Relaxed structures from a DFT study of the gas-phase oxidative addition Pt(CH2CHCH2)2 + CH3CH2I → Pt(CH2CHCH2)2(C2H5)I

They can include metastable forms and fragments. Learned potentials proposed many of the starting structures.

A free molecule (8 C, 15 H, 1 I and 1 Pt atoms, singlet), relaxed in ωB97X-D3(BJ):
25
pbc="F F F"
Pt -0.182 0.125 0.354
C 1.703 0.581 -0.452
H 2.145 1.329 0.223
H 1.563 1.069 -1.429
C 2.653 -0.6 -0.594
H 3.644 -0.257 -0.941
H 2.287 -1.34 -1.323
H 2.798 -1.111 0.37
C -0.572 2.332 0.285
H -0.902 2.819 1.205
H 0.349 2.714 -0.16
C -1.508 1.621 -0.482
H -2.531 1.525 -0.102
C -1.062 0.725 -1.515
H -0.259 1.036 -2.187
H -1.818 0.086 -1.983
C -0.038 -1.997 0.304
H 0.312 -2.467 -0.619
H 0.491 -2.312 1.208
C -1.448 -1.701 0.385
H -2.042 -1.805 -0.529
C -1.991 -0.98 1.444
H -1.557 -1.02 2.444
H -3.017 -0.61 1.363
I 0.98 0.238 2.731
